Calculated properties

Task: estimate the WC result for BiI₂Br (P1) (remark: doubtful: it includes the strain energy of another functional's geometry).
Answer: energy of mixing from BiBr3 and BiI3 in the R-3 structure 2.753 meV/atom